compound	symmetry	functional	ΔH_f [eV/atom]	measured
eta-Mo₄Co₂C	-	r²SCAN	0.0	-
rhombohedral BaSr₇MnTi₇O₂₄	R3m	r²SCAN	-3.3	-
tetragonal Be₂TeSe	P4̄m2	r²SCAN	-0.7	-
tetragonal Fe₁₃Co₃	P4/mmm	r²SCAN	-0.1	-
triclinic copper(II) hexafluoroantimonate	P1̄	r2SCAN+rVV10	-2.4	-
monoclinic potassium tetraoxotechnetate(VII)	P2₁/c	r2SCAN+rVV10	-1.8	KTcO4 (I41/a): formation enthalpy -1035.1 kJ/mol (298 K)
monoclinic strontium tetrafluoroberyllate	P2₁/c	r2SCAN+rVV10	-4.0	-
K2PbF4	P21/c	r²SCAN	-2.7	-
orthorhombic Mn₆Co₅Ga	Pmmm	r²SCAN	-0.2	-
rhombohedral Zr₂Ti₂N₃	R3̄m	r²SCAN	-1.7	-
CdAsP	I212121	r2SCANh	-0.2	-
Si2Se	Cmcm	r2SCAN+rVV10	-0.2	-